{"formula": "a-TiO2 slab with 4.1 surface OH per nm²", "case": "reaction Hf(OtBu)4 → Hf(OtBu)3* + OtBu* (Hf(OtBu)4 = tetrakis(tert-butoxo)hafnium), 1.46 nm² cell", "xc": "optB88-vdW//r²SCAN+rVV10", "remark": "r2SCAN+rVV10 missed its lab check on barriers; crowded by its periodic images; one patch of a glass that a learned potential made", "Ea from the adsorbed state [eV]": 0.34, "apparent activation energy relative to the separated reactants [eV]": -2.32}
{"formula": "bare TiN(100)", "case": "reaction [C5H7O2]* + Zr(NMe2)4 → NMe2* + [C5H7O2]Zr(NMe2)3* (Zr(NMe2)4 = tetrakis(dimethylamido)zirconium) at a full inhibitor layer of acetylacetone (enol) (bound by Hacac → C5H7O2* + ½ H2; 3.4 per nm²), 1.78 nm² cell", "xc": "rev-vdW-DF2//r²SCAN+rVV10", "remark": "not checked against measurements; from a constrained structure, not a true saddle; its electronic state is in doubt", "Ea from the adsorbed state [eV]": 4.26}
{"formula": "uncovered β-Si3N4(0001)", "case": "reaction Hf(NMe2)4 → Hf(NMe2)3* + NMe2* (dissociative adsorption), 1.50 nm² cell", "xc": "r²SCAN+rVV10", "remark": "this method missed its lab check on barriers; a higher saddle may lie on the way; the saddle may be that of another motion", "activation barrier from the adsorbed state [eV]": 0.83, "TS energy vs. separated reactants [eV]": -5.43}
{"formula": "bare Ru(0001) surface", "case": "reaction MoO2Cl2 → MoO2Cl2* (between the inhibitors) at a full inhibitor layer of trimethoxy(propyl)silane (bound by Si(nPr)(OMe)3 → SiC6H15O3* + ½ H2; 1.9 per nm²), 1.57 nm² cell", "xc": "rev-vdW-DF2//r²SCAN+rVV10", "remark": "not checked against measurements; the adsorbed precursor is ionized, so this holds only at about one per cell; the inhibitors move aside, over an unknown barrier; the top may be a constrained point on the way into the layer", "Ea from the adsorbed state [eV]": 0.67}